At the PBEsol+D3(BJ) level, the (0001) trigonal tellurium surface (P3_121) (film thickness 6.0 Å) shows an ionization potential of 5.5 eV. In the lab, Te (P3121) shows an ionisation energy of 4.9 eV (photoemission threshold).
At the LDA+U level, the (11-20) surface of ZnGeN2 (R3m) (8.1 Å film) shows an ionization potential of 6.0 eV.